Simulation summary

Calculations on an O atom (bonded to 2 Ga and 1 Zn; 2.86 Å from the defect) at interstitial H (charge -1; as H on metal; nearest metals In at 1.8 Å, In at 2.0 Å, Ga at 2.7 Å, Zn at 2.7 Å and Zn at 3.0 Å) in amorphous InGaZnO4 with r2SCAN meta-GGA (remark: not checked against measurements; a learned potential made the glass; usually not the lowest form at this charge; includes a lasting rearrangement of the glass; without the cell's charged background, about 0.2 eV higher per unit of positive charge; with the core hole its sign may differ) yield an initial-state chemical shift of the O 1s binding energy from its mean in the defect-free film of 0.14 eV and an O 1s binding energy shift without final-state effects, relative to the same atom in the absence of the defect of 0.03 eV.

With DD-RSH-CAM, we obtain for C on O's site in α-quartz SiO2 (P3221) (remark: this charge state isn't settled) a shortest C–Si bond length, q = -1 of 1.74 angstrom, a distance of the C atom from the lattice site, charge -1 of 0.38 angstrom, a shortest C–Si bond length, q = -2 of 1.74 angstrom and a distance of the C atom from the lattice site, charge -2 of 0.54 angstrom.